At the HSE06 hybrid DFT level, oxygen vacancy near the a-La2O3/a-HfO2 interface (3.5 Å from interface 2 in a-La2O3, coordinated by 4 La) (remark: one site in one model; a lower electronic state wasn't relaxed; includes a wider rearrangement of the stack; not converged with the cell's size; this method missed its lab check; includes rebonding) shows a vertical transition level relative to the a-La2O3 valence band maximum, q = +1 → 0 of 4.84 eV, a structural relaxation energy after vertical charging, q = +1 to q = 0 of 1.14 eV, a vertical transition level relative to the a-La2O3 valence band maximum, q = 0 → +1 of 2.92 eV, a structural relaxation energy after vertical charging, q = 0 to q = +1 of 0.79 eV and a 1D configuration coordinate offset ΔQ, charge states +1/0 of 19.9 amu^½ Å.